Within rev-vdW-DF2, NiCl2 adsorbed on Al/Ni-terminated NiAl(110) precovered with 12.8 H per nm² (0.94 nm² cell) (remark: the layer rearranges into a higher form than its reference, and a lower one may exist) is found to have a d(Ni_ads–Al_surf), shortest of 2.37 Å, a shortest Ni-Ni bond length at the adsorbate/surface interface of 2.48 Å, a d(Cl_ads–Al_surf), shortest of 2.35 Å and a maximum Ni–Cl bond distance in the adsorbate of 2.31 Å.
Within rev-vdW-DF2, Ni(acac) adsorbed on Al-terminated Ni2Al3(10-11) (acac: acetylacetonate) is found to have a d(Ni_ads–Al_surf), shortest of 2.31 Å, a d(C_ads–Al_surf), shortest of 2.51 Å, a d(O_ads–Al_surf), shortest of 1.81 Å, a maximum Ni–C bond distance in the adsorbate of 2.12 Å, a longest C-C bond length in the adsorbate of 1.50 Å and a maximum C–O bond distance in the adsorbate of 1.43 Å.